According to r²SCAN+rVV10, AuKO in #139 has a net magnetic moment μ of 0.0 μB/atom. According to r²SCAN+rVV10, Ba3SbI3 in I4132 has a shear elastic modulus of 8 GPa and a Young modulus of 21 GPa.